DFT results

| compound | space group | theory | remark | ΔEf [eV per atom] |
|---|---|---|---|---|
| YNi4Si | Cmmm | rSCAN | doubtful: it includes the strain energy of another functional's geometry | -0.60 |